| Formula | Symmetry | Case | Functional | Remark | Result |
|---|---|---|---|---|---|
| AlCo4W | F-43m, No. 216 | - | HSE03 | doubtful: the cell isn't fully relaxed | density of states N(E) averaged over approximately EF ± 0.2 eV 0.666 states/eV per atom; DOS spin polarization near EF 24.36 %; highest spin magnetic moment among all atomic sites 1.992 Bohr magnetons |
| Ga3AsSb2 | Cm, No. 8 | - | HSE | - | density of states N(E) averaged over approximately EF ± 0.2 eV 0.317 states/eV per atom |
| SnBa2Sb2 | Immm, No. 71 | in the Ba2SnBi2 lattice | GGA-PBEsol | - | density of states N(E) averaged over approximately EF ± 0.2 eV 0.469 states/eV per atom |
| Ga6Zr | Fm-3m, No. 225 | - | WC | - | density of states N(E) averaged over approximately EF ± 0.2 eV 0.458 states/eV per atom |
| Mo4Zr | I4/m | on the lattice of Ta4Zr | SG4 | - | density of states N(E) averaged over approximately EF ± 0.2 eV 0.653 states/eV per atom |
| FeCo3Zn4 | P4/mmm | +3% biaxial strain in the (001) plane | OFR2 | - | density of states N(E) averaged over approximately EF ± 0.2 eV 0.591 states/eV per atom; DOS spin polarization near EF -40.44 %; highest spin magnetic moment among all atomic sites 2.476 Bohr magnetons |
| DyLi3 | Fm-3m, No. 225 | in the Mg3Dy lattice | GGA-PBEsol | doubtful: the run may have ended in a false, metastable or unconverged electronic or spin state | density of states N(E) averaged over approximately EF ± 0.2 eV 5.546 states/eV per atom; avg. Fermi velocity vF 0.695 10⁵ m/s; DOS spin polarization near EF -80.11 % |
| TaIr3Al2 | P4/mmm | - | HSE | - | density of states N(E) averaged over approximately EF ± 0.2 eV 0.223 states/eV per atom; Hill shear modulus 155.0 GPa; Hill-averaged Young's modulus 391.9 GPa; C11 517.7 GPa; C12 146.2 GPa; C13 173.8 GPa |